DFT results

| compound | space group | case | theory | remark | result |
|---|---|---|---|---|---|
| Zn4CdS4Te | Cm | Al_Zn (site 2 of 4), substituted fraction x = 1/12 | GGA-PBE | doubtful | total magnetic moment per cell 0.403 μB; highest spin moment of any atom 0.028 μB |
| gamma-CuBr | F-43m | (110) surface, 4.0 Å film | LDA | - | surface energy γ 0.3 J/m2 |
| InScSiGeO7 | P1 | - | GGA-PBE | - | directional harmonic mean hole mass ⟨1/mh*⟩⁻¹ 2.165 m₀; mixing energy relative to ScInSi2O7 and ScInGe2O7 in the C2 structure 5.505 meV/atom |
| Ge3Si3N8 | R3 | neutral V_Ge, simulation box of 28 atoms | vdW-DF-cx | - | theoretical widest gap in the density of states around EF 2.151 eV; theoretical highest occupied to lowest unoccupied eigenvalue gap 0.000 eV |